compound & symmetry & functional & formation energy from the elements [eV/atom] \\
\hline
MnAc2GeO6 & Fm-3m & r²SCAN+U & -2.96 \\
LiBePO$_{4}$ & I-4, No. 82 & HSE06 & -2.60 \\